{"compound": "BaCo₂NbN₃", "space_group": "Pm", "method": "r²SCAN", "ΔHf [eV/atom]": -0.60}
{"compound": "2H-WS₂", "method": "r²SCAN+rVV10", "exfoliation energy (E_exf) [meV/Å²]": 22.8, "monolayer ionization potential [eV]": 5.96, "net sheet magnetisation of a free-standing layer [μB per nm²]": 0, "calculated ΔE (lowest direct gap − fundamental gap, free-standing 1L) [eV]": 0.00, "calculated ΔEg (free-standing 1L − bulk) [eV]": 0.84}
{"compound": "LiCa₆Ni₅N₆", "space_group": "Pmmm", "system": "double counting: fixed, bands: pbesol, kelvin: 300", "method": "PBEsol+DMFT at 300 K with a fixed double counting", "proportion of states on the magnetic ions at the poorer edge of the DMFT band gap, defined as 0 if the gap is absent or set by a broad band [%]": 0.00}
{"compound": "NaFe₄N₄", "space_group": "P1", "method": "r²SCAN", "max. atomic moment [μB]": 3.17, "net magnetization [T]": 0.00}